compound & space group & functional & remark & result \\
\hline
Ti5VCo4 & P4/mmm & r2SCAN & - & ω$_{p}$,mid/ω$_{p}$,max (principal values) 1; solar absorptivity of a planar surface 46 %; daylight transmittance at a film thickness of 10 nm 20 %; LSPR quality factor −ε′/ε″ (λ = 633 nm) 0.00; reflectivity at 633 nm 49 %; polarization contrast in reflectance at 633 nm 1 points \\
ZrTa2C3 & Immm & r2SCAN & - & ω$_{p}$,mid/ω$_{p}$,max (principal values) 0.97; solar absorptivity of a planar surface 40 %; daylight transmittance at a film thickness of 10 nm 58 %; LSPR quality factor −ε′/ε″ (λ = 633 nm) 0.59; reflectivity at 633 nm 51 %; polarization contrast in reflectance at 633 nm 5 points \\
InSbS$_{2}$ & R$\bar{3}$m, no. 166 & r2SCAN+rVV10 & - & ω$_{p}$,mid/ω$_{p}$,max (principal values) 1; solar absorptivity of a planar surface 52 %; daylight transmittance at a film thickness of 10 nm 45 %; LSPR quality factor −ε′/ε″ (λ = 633 nm) 0.00; reflectivity at 633 nm 41 %; polarization contrast in reflectance at 633 nm 2 points \\
FeCo$_{7}$ & Fm$\bar{3}$m, no. 225 & r2SCAN & - & ω$_{p}$,mid/ω$_{p}$,max (principal values) 1; solar absorptivity of a planar surface 31 %; daylight transmittance at a film thickness of 10 nm 22 %; LSPR quality factor −ε′/ε″ (λ = 633 nm) 0.48; reflectivity at 633 nm 65 %; polarization contrast in reflectance at 633 nm 0 points \\
BiSc$_{4}$Te$_{3}$ & I4/mmm, no. 139 & r2SCAN & - & ω$_{p}$,mid/ω$_{p}$,max (principal values) 1; solar absorptivity of a planar surface 58 %; daylight transmittance at a film thickness of 10 nm 52 %; LSPR quality factor −ε′/ε″ (λ = 633 nm) 0.00; reflectivity at 633 nm 26 %; polarization contrast in reflectance at 633 nm 1 points \\
NbVW2 & Immm & r2SCAN & - & ω$_{p}$,mid/ω$_{p}$,max (principal values) 0.98; solar absorptivity of a planar surface 34 %; daylight transmittance at a film thickness of 200 nm 0.00 %; LSPR quality factor −ε′/ε″ (λ = 555 nm) 0.07; reflectivity at 555 nm 57 %; polarization contrast in reflectance at 555 nm 2 points \\
TaNiGe & Pnma & r2SCAN & - & ω$_{p}$,mid/ω$_{p}$,max (principal values) 0.79; solar absorptivity of a planar surface 48 %; daylight transmittance at a film thickness of 10 nm 23 %; LSPR quality factor −ε′/ε″ (λ = 633 nm) 0.00; reflectivity at 633 nm 50 %; polarization contrast in reflectance at 633 nm 13 points \\
Ca5GeSi2 & I4/mcm & r2SCAN & only rough, in a semimetal & ω$_{p}$,mid/ω$_{p}$,max (principal values) 1 \\
Sc$_{3}$Se$_{4}$ & R3m, no. 160 & r2SCAN & - & ω$_{p}$,mid/ω$_{p}$,max (principal values) 1; solar absorptivity of a planar surface 70 %; LSPR quality factor −ε′/ε″ (λ = 1550 nm) 0.00; reflectivity at 1550 nm 44 %; polarization contrast in reflectance at 1550 nm 0 points \\
PrRh6Ge4 & P-6m2 & r2SCAN & - & ω$_{p}$,mid/ω$_{p}$,max (principal values) 0.81; solar absorptivity of a planar surface 45 %; daylight transmittance at a film thickness of 10 nm 22 %; LSPR quality factor −ε′/ε″ (λ = 633 nm) 0.00; reflectivity at 633 nm 55 %; polarization contrast in reflectance at 633 nm 1 points \\
HfTaN & P4/nmm, no. 129 & r2SCAN & - & ω$_{p}$,mid/ω$_{p}$,max (principal values) 1; solar absorptivity of a planar surface 42 %; daylight transmittance at a film thickness of 200 nm 0.00 %; LSPR quality factor −ε′/ε″ (λ = 555 nm) 0.35; reflectivity at 555 nm 53 %; polarization contrast in reflectance at 555 nm 5 points \\
HfZr$_{4}$C$_{4}$ & C2/m, no. 12 & r2SCAN & - & ω$_{p}$,mid/ω$_{p}$,max (principal values) 0.83; solar absorptivity of a planar surface 53 %; daylight transmittance at a film thickness of 10 nm 29 %; LSPR quality factor −ε′/ε″ (λ = 633 nm) 0.00; reflectivity at 633 nm 42 %; polarization contrast in reflectance at 633 nm 10 points \\
Sn$_{5}$SbTe$_{4}$ & I4/mmm, no. 139 & r2SCAN & - & ω$_{p}$,mid/ω$_{p}$,max (principal values) 1; solar absorptivity of a planar surface 29 %; daylight transmittance at a film thickness of 200 nm 0.00 %; LSPR quality factor −ε′/ε″ (λ = 555 nm) 0.75; reflectivity at 555 nm 73 %; polarization contrast in reflectance at 555 nm 2 points \\
TaCo$_{4}$Ga$_{3}$ & I4/mmm, no. 139 & r2SCAN & - & ω$_{p}$,mid/ω$_{p}$,max (principal values) 1; solar absorptivity of a planar surface 50 %; daylight transmittance at a film thickness of 200 nm 0.00 %; LSPR quality factor −ε′/ε″ (λ = 555 nm) 0.00; reflectivity at 555 nm 47 %; polarization contrast in reflectance at 555 nm 2 points \\
NdNiGa$_{2}$ & Cmmm, no. 65 & r2SCAN+rVV10 & - & ω$_{p}$,mid/ω$_{p}$,max (principal values) 0.93; solar absorptivity of a planar surface 43 %; daylight transmittance at a film thickness of 10 nm 36 %; LSPR quality factor −ε′/ε″ (λ = 633 nm) 0.21; reflectivity at 633 nm 50 %; polarization contrast in reflectance at 633 nm 13 points \\
Ti$_{4}$WC$_{5}$ & I4/m, no. 87 & r2SCAN & - & ω$_{p}$,mid/ω$_{p}$,max (principal values) 0.84; solar absorptivity of a planar surface 49 %; daylight transmittance at a film thickness of 200 nm 0.00 %; LSPR quality factor −ε′/ε″ (λ = 555 nm) 0.00; reflectivity at 555 nm 40 %; polarization contrast in reflectance at 555 nm 0 points \\
Cu$_{7}$Ga & Fm$\bar{3}$m, no. 225 & r2SCAN & - & ω$_{p}$,mid/ω$_{p}$,max (principal values) 1; solar absorptivity of a planar surface 21 %; daylight transmittance at a film thickness of 10 nm 40 %; LSPR quality factor −ε′/ε″ (λ = 633 nm) 1.73; reflectivity at 633 nm 77 %; polarization contrast in reflectance at 633 nm 0 points \\
BaCu9Ge4 & I4/mcm & r2SCAN & - & ω$_{p}$,mid/ω$_{p}$,max (principal values) 1; solar absorptivity of a planar surface 38 %; daylight transmittance at a film thickness of 10 nm 19 %; LSPR quality factor −ε′/ε″ (λ = 633 nm) 0.22; reflectivity at 633 nm 64 %; polarization contrast in reflectance at 633 nm 7 points \\
La$_{2}$InGe$_{2}$ & P4/mbm, no. 127 & r2SCAN & - & ω$_{p}$,mid/ω$_{p}$,max (principal values) 0.70; solar absorptivity of a planar surface 45 %; daylight transmittance at a film thickness of 200 nm 0.00 %; LSPR quality factor −ε′/ε″ (λ = 555 nm) 0.03; reflectivity at 555 nm 55 %; polarization contrast in reflectance at 555 nm 11 points \\
HfTi2Sn & Cmcm & r2SCAN & - & ω$_{p}$,mid/ω$_{p}$,max (principal values) 0.89; solar absorptivity of a planar surface 46 %; daylight transmittance at a film thickness of 200 nm 0.00 %; LSPR quality factor −ε′/ε″ (λ = 555 nm) 0.00; reflectivity at 555 nm 51 %; polarization contrast in reflectance at 555 nm 4 points \\
Hg2TeS & R3m & r2SCAN+rVV10 & only rough, in a semimetal & ω$_{p}$,mid/ω$_{p}$,max (principal values) 1 \\
Hf$_{4}$SiN$_{3}$ & P6$_{3}$/mmc, no. 194 & r2SCAN & - & ω$_{p}$,mid/ω$_{p}$,max (principal values) 1; solar absorptivity of a planar surface 32 %; daylight transmittance at a film thickness of 10 nm 20 %; LSPR quality factor −ε′/ε″ (λ = 532 nm) 0.78; reflectivity at 532 nm 68 %; polarization contrast in reflectance at 532 nm 5 points \\
LaAu2Bi & P63/mmc & r2SCAN & - & ω$_{p}$,mid/ω$_{p}$,max (principal values) 0.81; solar absorptivity of a planar surface 44 %; daylight transmittance at a film thickness of 10 nm 30 %; LSPR quality factor −ε′/ε″ (λ = 633 nm) 0.21; reflectivity at 633 nm 55 %; polarization contrast in reflectance at 633 nm 20 points \\
Pm$_{2}$Au$_{5}$ & Ibam, no. 72 & r2SCAN & - & ω$_{p}$,mid/ω$_{p}$,max (principal values) 0.95; solar absorptivity of a planar surface 38 %; daylight transmittance at a film thickness of 10 nm 36 %; LSPR quality factor −ε′/ε″ (λ = 633 nm) 0.49; reflectivity at 633 nm 59 %; polarization contrast in reflectance at 633 nm 23 points \\
V$_{3}$Fe & Pm$\bar{3}$n, no. 223 & r2SCAN & - & ω$_{p}$,mid/ω$_{p}$,max (principal values) 1; solar absorptivity of a planar surface 32 %; daylight transmittance at a film thickness of 10 nm 13 %; LSPR quality factor −ε′/ε″ (λ = 633 nm) 0.30; reflectivity at 633 nm 68 %; polarization contrast in reflectance at 633 nm 0 points \\
TaRhGe & Pnma, no. 62 & r2SCAN & - & ω$_{p}$,mid/ω$_{p}$,max (principal values) 0.85; solar absorptivity of a planar surface 44 %; daylight transmittance at a film thickness of 200 nm 0.00 %; LSPR quality factor −ε′/ε″ (λ = 555 nm) 0.00; reflectivity at 555 nm 54 %; polarization contrast in reflectance at 555 nm 11 points \\
ordered ThGe$_{0.5}$Si$_{0.5}$ & Pmc2$_{1}$, no. 26 & r2SCAN & - & ω$_{p}$,mid/ω$_{p}$,max (principal values) 0.95; solar absorptivity of a planar surface 42 %; daylight transmittance at a film thickness of 10 nm 22 %; LSPR quality factor −ε′/ε″ (λ = 633 nm) 0.00; reflectivity at 633 nm 56 %; polarization contrast in reflectance at 633 nm 5 points \\
Mn$_{3}$Al$_{5}$ & P4/mmm, no. 123 & r2SCAN & - & ω$_{p}$,mid/ω$_{p}$,max (principal values) 1; solar absorptivity of a planar surface 36 %; daylight transmittance at a film thickness of 10 nm 17 %; LSPR quality factor −ε′/ε″ (λ = 300 nm) 0.36; reflectivity at 300 nm 52 %; polarization contrast in reflectance at 300 nm 8 points \\
PbHgS & Cmme, no. 67 & r2SCAN+rVV10 & - & ω$_{p}$,mid/ω$_{p}$,max (principal values) 0.84; solar absorptivity of a planar surface 58 %; daylight transmittance at a film thickness of 10 nm 32 %; LSPR quality factor −ε′/ε″ (λ = 633 nm) 0.00; reflectivity at 633 nm 42 %; polarization contrast in reflectance at 633 nm 18 points \\
D8m W$_{5}$Si$_{3}$ & - & r2SCAN & - & ω$_{p}$,mid/ω$_{p}$,max (principal values) 1; solar absorptivity of a planar surface 39 %; daylight transmittance at a film thickness of 200 nm 0.00 %; LSPR quality factor −ε′/ε″ (λ = 555 nm) 0.00; reflectivity at 555 nm 52 %; polarization contrast in reflectance at 555 nm 5 points \\
Ho2Pt5Si2 & P4/mmm & r2SCAN & - & ω$_{p}$,mid/ω$_{p}$,max (principal values) 1; solar absorptivity of a planar surface 40 %; daylight transmittance at a film thickness of 10 nm 16 %; LSPR quality factor −ε′/ε″ (λ = 633 nm) 0.08; reflectivity at 633 nm 63 %; polarization contrast in reflectance at 633 nm 5 points \\